Simulation summary

Crystal & Space group & Method & Remark & Magnetization M [μB per atom] \\
\hline
tetragonal F6 Pb2 Zn1 & I4/mmm, No. 139 & r²SCAN & - & 0.00 \\
TiSeI & P3m1 & r2SCAN+rVV10 & the magnetic order is undecided & 0.33 \\